When ZnSe (F-43m) with 6.25% of the Zn atoms replaced by Na (1.4×10²¹ cm⁻³) (neutral dopants in a periodic supercell, undoped r2SCAN lattice parameters, without SOC) is calculated with r²SCAN (remark: not checked against measurements), the cell volume times rms matrix element of the dopant potential between valence states separated by 0.78 Å⁻¹ and lying 0.21 eV from the band edge is 52 eV Å³. We ran TASK on r²SCAN geometries on Mg-substituted InSb (F-43m, 6.25% Mg occupancy on the In site, 9.0×10²⁰ cm⁻³) (periodically repeated neutral impurity, at the pure host's r2SCAN+rVV10 lattice constants, SOC not included) (remark: not checked against measurements) and found that its cell volume times rms matrix element of the dopant potential between valence states separated by 0.68 Å⁻¹ and lying 0.27 eV from the band edge is 28 eV Å³. When InAlP₂ (P-4m2) with a substitutional Be concentration of 3.4×10²⁰/cm³ (3.12% of Al lattice sites) (ordered alloy, neutral dopants in a periodic supercell, undoped r2SCAN lattice parameters, without SOC) is calculated with r²SCAN (remark: not checked against measurements), the cell volume times rms matrix element of the dopant potential between valence states separated by 0.48 Å⁻¹ and lying 0.17 eV from the band edge is 99 eV Å³. When B-doped 3C-SiC (F-43m, 7.6×10²⁰ cm⁻³, 1.56% of Si sites substituted) (neutral dopants in a periodic supercell, undoped r2SCAN lattice parameters, without SOC) is calculated with TASK on r²SCAN geometries (remark: not checked against measurements), the cell volume times rms matrix element of the dopant potential between valence states separated by 0.62 Å⁻¹ and lying 0.14 eV from the band edge is 22 eV Å³.